Calculated properties

## aqueous conversion of [Cd(C5H7O2)(H2O)5]⁺ (pentagonal bipyramidal, singlet, ligand bound by 2 carbonyl O) to [Cd(C5H7O2)(H2O)3]⁺ (trigonal bipyramidal, singlet, ligand bound by 2 carbonyl O), balanced by liquid water; ligand, in any protonation state: acetylacetonate
r²SCAN-D4/SMD//B3LYP-D4 with no outer waters results
remark: not checked against measurements
standard Gibbs energy change at 25 °C: -4.1 kJ mol⁻¹

## aqueous conversion of [Cu(C2H7NO)(H2O)4]²⁺ (octahedral, doublet, ligand bound by 1 alcohol OH and 1 amine N, protonated at coordinated alcohol O) to [Cu(C2H7NO)(H2O)3]²⁺ (square pyramidal, doublet, ligand bound by 1 alcohol OH and 1 amine N, protonated at coordinated alcohol O), balanced by liquid water; ligand, in any protonation state: ethanolamine
r²SCAN-D4/SMD//B3LYP-D4 with no outer waters results
remark: not checked against measurements
standard Gibbs energy change at 25 °C: 3.8 kJ mol⁻¹